Simulation summary

crystal	symmetry	case	functional	remark	result
Mg$_{3}$Nb$_{6}$O$_{11}$	P$\bar{3}$m1, #164	$\mathrm{Rh_{Mg}}$ (4-fold site), 1 out of 6	r2SCANh	doubtful: a missing or small moment may come from starting with too little spin, or none	calculated largest eigenvalue gap in the neighborhood of the Fermi level 1.036 eV; calculated E$_{LUMO}$ − E$_{HOMO}$ 1.036 eV; cell spin magnetic moment 3 μB; maximum local spin moment 2.182 μB
wolframite-type MgMoO$_{4}$	P2/c, #13	(1 1 0) surface plane, 3.6 Å thick	PBEsol	-	specific surface energy 0.61 J m⁻²
Y$_{2}$IrIn	P4/mmm, #123	-	HISS	-	Fermi-surface average of v$_{F}$ 4.330 10⁵ m/s
SrBeAsH	P3m1, #156	-	PBEsol	-	CBM effective mass 0.71 m_e
BaCuSeF	P4/nmm, #129	(1 0 0) surface plane, 8.3 Å thick	vdW-DF2	doubtful: it includes the strain energy of another functional's geometry	specific surface energy 0.49 J m⁻²
VPd$_{2}$Cu	P4/mmm, #123	(1 1 0) surface plane, 7.7 Å thick	r2SCAN	-	calculated band gap 0.00 eV
MgCr$_{2}$Te$_{4}$	Fd$\bar{3}$m, #227	$\mathrm{Cu_{i}}$[0], 28-site supercell	r2SCANh	-	calculated E$_{LUMO}$ − E$_{HOMO}$ 0.000 eV; cell spin magnetic moment 25 μB; maximum local spin moment 3.534 μB
Sr$_{2}$Zn$_{2}$BiAsF$_{2}$	Imma, #74	-	r2SCAN	-	atomic volume 21.1 Å³ per atom
LaCoH6	R-3m	-	PBEsol+U	-	calculated largest eigenvalue gap in the neighborhood of the Fermi level 1.550 eV; calculated E$_{LUMO}$ − E$_{HOMO}$ 1.550 eV
Ti$_{6}$TaAlC$_{4}$	P$\bar{6}$m2, #187	$\mathrm{H_{i}}$[0], 48-atom supercell, elemental reference states	PET-OMAD-S (machine-learned potential)	-	E$_{f}$ -0.99 eV
Li$_{2}$BaAs$_{2}$	I4/mmm, #139	(1 0 0) surface plane, 11.2 Å thick	HSE06	-	calculated E$_{g}$ (direct) 0.914 eV
Pt3Cu2Al3	P4mm	Cd substituting for Cu (next to 8 Al and 4 Pt), 1 in 8	PBEsol	-	energy of substitution 0.72 eV